Calculated properties

compound  symmetry  method  remark  alloy formation enthalpy from the Amm2 parent compounds La2OsFeSi4 and La2RhFeSi4 [meV/atom]
La4OsRhFe2Si8  Cm  SG4  doubtful: it includes the strain energy of another functional's geometry  -2.664